Compound & Symmetry & Theory & Remark & Excess enthalpy over a mechanical mixture of Cmc21 Cs$_{2}$Se$_{3}$ and Cmc21 K$_{2}$Se$_{3}$ [meV per atom] \\
\hline
CsKSe$_{3}$ & Cmc2$_{1}$ & DFT-HSE06 & doubtful: it includes the strain energy of another functional's geometry & 0.298 \\